bare ruthenium(0001), reaction [C6H5S]* + Ru(tmm)(CO)3 → [C6H5S]Ru(tmm)(CO)2* + CO (Ru(tmm)(CO)3 = tricarbonyl(trimethylenemethane)ruthenium) at a full inhibitor layer of benzenethiol (bound by PhSH → C6H5S* + ½ H2; 1.9 per nm²), 1.57 nm² cell; rev-vdW-DF2//r2SCAN+rVV10 (remark: not checked against measurements); reaction energy to the adsorbed products, relative to the separated reactants -1.08 eV; reaction energy including product desorption, relative to the separated reactants 0.53 eV